Within DFT-r2SCAN, Pt5Cu3 (Cmmm) is found to have a formation enthalpy of -0.1 eV per atom.
alpha-MnCl2·4H2O was studied in r2SCAN+U+rVV10, where its formation enthalpy equals -1.2 eV per atom. When it is measured, the formation enthalpy is -1687.4 kJ/mol for MnCl2(H2O)4 (298 K).
Within DFT-r2SCAN, TiNbSi2As2 (P4mm) is found to have a formation enthalpy of -0.7 eV per atom.
Within DFT-r2SCAN, CoPt3Sb8 (R-3) is found to have a formation enthalpy of -0.4 eV per atom.
Within r2SCAN+U, BaFeRhO6 (P312) is found to have a formation enthalpy of -1.5 eV per atom.
Within DFT-r2SCAN, Ba3LaO4 (C2/m) is found to have a formation enthalpy of -2.9 eV per atom.
Within r2SCAN+rVV10, K2H4TeO6 (C2/c) is found to have a formation enthalpy of -1.4 eV per atom.
AgGa3 (Pm-3m) was studied in DFT-r2SCAN, where its formation enthalpy equals 0.1 eV per atom.
LaNiPt2Al4 (R-3m) was studied in DFT-r2SCAN, where its formation enthalpy equals -0.9 eV per atom.
Within DFT-r2SCAN, LiMgInMo3O12 (P-1) is found to have a formation enthalpy of -2.3 eV per atom.
KNa3Al4Se6 (C2/m) was studied in r2SCAN+rVV10, where its formation enthalpy equals -1.1 eV per atom.
Within DFT-r2SCAN, K2GeO3 (Cmc2_1) is found to have a formation enthalpy of -1.9 eV per atom.